We ran r2SCAN on the (111) facet of CsCl-type ruthenium monosilicide (terminated by a half-occupied layer of Si over Ru) and found that its vacuum work function is 4.59 eV.
When the (001) surface of Y2Zr8O19 (P-4m2) (ending in O over Zr, O, O and Y, from the bulk band edges) is calculated with HSE06, the valence band maximum below the vacuum level is 8.53 eV.
When the random-alloy phase of Mo0.25Fe0.75 (Im-3m) is calculated with r2SCAN, the V/N is 12.7 A^3/atom.
We ran r2SCAN on the (100) facet of orthorhombic Mo4O11 (Pnma) (terminated by a half-occupied layer of O over MoO) and found that its displacement of surface oxygen atoms away from the middle of the slab is 0.49 angstrom.
When the (011) facet of WMn2B4 (Immm) (terminated by B over B and Mn) is calculated with r2SCAN, the scalar surface stress ½ Tr f (positive if tensile) is 1.3 N/m.
We ran r2SCAN on the (010) facet of orthorhombic-I zirconium oxide (Pbca) (terminated by O over Zr, O and O) and found that its surface energy is 1.87 J/m². Experimentally, ZrO2 (monoclinic, P21/c) has a mean surface energy of 1.9 J/m² (surface enthalpy, derived from experimental data).
When Sr_{Si} in α-trisilicon tetranitride (6c site (0.08, 0.51, 0)) is calculated with DD-RSH-CAM, the zero-phonon line for electron capture in charge state -1 is 3.62 eV, the Franck–Condon relaxation energy on electron trapping by the -1 charge state is 1.02 eV, the average phonon energy for electron capture in charge state -1 is 91 meV, the lower bound to the Huang-Rhys S factor for electron capture at a centre in charge state -1 is 11.2, the classical barrier for nonradiative electron capture in the -1 charge state is 1.67 eV and the emission peak energy for radiative electron capture in charge state -1 is 2.60 eV.
When K on Rb's site in Rb3PdH5 (P4/mbm) (site 4h at 0.18 0.68 0.5, in equilibrium with the phases into which the crystal would decompose) is calculated with r²SCAN with HSE06 band edges, the E_form at the VBM (q = +2) is -2.21 eV, the E_form at the VBM (q = 0) is -0.02 eV and the E_form at the VBM (q = -2) is 8.29 eV.
When the (100) facet of La2MgZnS5 (Cmc2_1) (terminated by La2MgZnS5 over La2MgZnS5, from the bulk band edges) is calculated with HSE06, the conduction band minimum below the vacuum level is 3.41 eV.
When O_{i} in Ba4Ti3O10 (Fmm2) is calculated with DD-RSH-CAM, the charge-state transition level (2+/3+) referenced to the VBM is 0.68 eV, the charge-state transition level (2+/3+) under the CBM is 4.29 eV, the charge-state transition level (0/2+) referenced to the VBM is 1.01 eV, the charge-state transition level (0/2+) under the CBM is 3.96 eV, the charge-state transition level (2-/0) referenced to the VBM is 3.09 eV and the charge-state transition level (2-/0) under the CBM is 1.88 eV.
When Va_{O} in Na14Cd2O9 (P-3) (at (0, 0, 0), Wyckoff 1a) is calculated with r²SCAN with HSE06 band edges (remark: further charges may be stable), the zero-phonon line (ZPL) for hole capture at q = +1 is 1.50 eV, the relaxation energy for hole capture in charge state +1 is 0.75 eV, the mean phonon energy ħω for hole capture at q = +1 is 35 meV, the Huang–Rhys factor S (lower bound, hole capture, q = +1) is 21.5, the ΔE_b (classical, nonradiative hole capture, q = +1) is 0.18 eV and the E_em (radiative h⁺ capture, initial charge +1) is 0.74 eV.
When the (10-1) surface of CrO2F2 (P21/c) (ending in O over F, from the bulk band edges) is calculated with r²SCAN+rVV10, the conduction band minimum below the vacuum level is 6.32 eV.
We ran r²SCAN with HSE06 band edges on Si_{Ge} in Al6Ge5 (R-3c) (18e site at (0.35, 0, 0.25), most favorable growth conditions for the defect) and found that its formation energy ΔE_f with the Fermi level at the center of the bandgap is 0.22 eV.
We ran r²SCAN with HSE06 band edges on Va_{S} in 4H-zinc(II) sulfide (Wyckoff position 2b at (1/3, 2/3, 0.44)) and found that its emission FWHM at 300 K for hole capture in charge state +1 is 0.59 eV.
We ran r²SCAN with HSE06 band edges on Zn_{Cu} in LiCuCO3 (P2_1/c) and found that its unpaired-spin count for q = +1 is 0.00, its unpaired-spin count for q = 0 is 1 and its unpaired-spin count for q = -1 is 0.00.
We ran DD-RSH-CAM on Va_{C} in C19H13BrO3S (P-1) (Wyckoff site 2i, x = 0.1, y = 0.12, z = 0.43) (remark: further charges may be stable) and found that its charge-state transition level (-/0) referenced to the VBM is 4.15 eV and its charge-state transition level (-/0) under the CBM is 0.64 eV.
When the (110) facet of tetragonal aluminium sulphide (terminated by a half-occupied layer of Al3S6 over Al) is calculated with r2SCAN, the surface energy is 0.42 J/m².
We ran r2SCAN on neutral Va_{Sr} in SrIn (Fdd2) (16b site (0.1, 0.33, 0.76), under Sr-rich conditions) and found that its formation enthalpy is 2.03 eV.
When GeSb2Te4 (R3m) is calculated with r²SCAN+rVV10, the Ge–Te nearest-neighbor distance is 2.82 angstrom and the Sb–Te nearest-neighbor distance is 2.99 angstrom.
When the (10-14) facet of ilmenite-type NiMnO3 (terminated by O over 2 O, from the bulk band edges) is calculated with HSE06, the valence band maximum below the vacuum level is 7.93 eV.
We ran r²SCAN+rVV10 with HSE06 band edges on N_{Te} in scandium sesquitelluride (Fddd) (16e site at (0.38, 0.12, 0.12), most favorable growth conditions for the defect) and found that its formation energy ΔE_f with the Fermi level at the center of the bandgap is 1.48 eV.
When the (010) facet of base-centered orthorhombic (BCO) nickel titanium (terminated by Ti over Ni) is calculated with r2SCAN, the displacement of surface titanium atoms away from the middle of the slab is -0.08 angstrom.
When C on O's site next to F on O's site in bixbyite In2O3 (Ia-3) is calculated with PBE0 (remark: C_O–F_O(+7) may not be converged; the host may rearrange around C_O–F_O(+5); C_O–F_O(+5) may not be converged), the charge-state transition level (5+/7+) referenced to the VBM is 1.38 eV.
We ran r2SCAN on the (101) facet of TaCoB2 (Pnma) (terminated by 2 Co over 2 B) and found that its scalar surface stress ½ Tr f (positive if tensile) is 4.6 N/m.
We ran r²SCAN with HSE06 band edges on F_{S} in Y2ScInS6 (R3) (Wyckoff site 9b, x = 0.04, y = 0.35, z = 0.77, growth conditions minimizing the defect formation energy) and found that its E_form at the VBM (q = +1) is -0.89 eV and its E_form at the VBM (q = -1) is 3.83 eV.
We ran r2SCAN on the (100) facet of Hf2Nb2C3 (C2/m) (terminated by a half-occupied layer of C over Hf) and found that its scalar surface stress ½ Tr f (positive if tensile) is 0.7 N/m.
We ran r²SCAN with HSE06 band edges on Al_{Mg} in Mg2SeS (R-3m) (at the defect's most favorable μ limit) and found that its E_form at the VBM (q = +1) is -1.24 eV, its E_form at the VBM (q = 0) is 1.42 eV and its E_form at the VBM (q = -1) is 4.17 eV.
We ran r²SCAN with HSE06 band edges on O vacancy in Lu4Hf3O12 (P-1) (site 2i at 0.17 0.43 0.57) (remark: further charges may be stable) and found that its zero-phonon line (ZPL) for hole capture at q = +1 is 3.80 eV, its relaxation energy for hole capture in charge state +1 is 1.30 eV, its mean phonon energy ħω for hole capture at q = +1 is 47 meV, its Huang–Rhys factor S (lower bound, hole capture, q = +1) is 27.8, its ΔE_b (classical, nonradiative hole capture, q = +1) is 1.19 eV and its E_em (radiative h⁺ capture, initial charge +1) is 2.49 eV.
We ran r2SCAN on the (111) facet of cubic CuTi2S4 (terminated by a half-occupied layer of Ti over Cu) and found that its vacuum work function is 4.21 eV.
We ran r2SCAN on rock-salt TmAs (Fm-3m) and found that its heat of formation is -1.79 eV atom⁻¹. When it is measured, the formation enthalpy is -72.8 kcal/mol (NaCl structure).
When H_{i} in InSiP3 (Pnma) is calculated with DD-RSH-CAM, the charge-state transition level (-/+) referenced to the VBM is 0.33 eV and the charge-state transition level (-/+) under the CBM is 0.13 eV.
We ran r²SCAN with HSE06 band edges on Mg_{Cu} in stannite CuZn2GaSe4 (I-42m) (at the defect's most favorable μ limit) and found that its E_form at the VBM (q = +1) is -0.59 eV, its E_form at the VBM (q = 0) is 1.19 eV and its E_form at the VBM (q = -1) is 3.74 eV.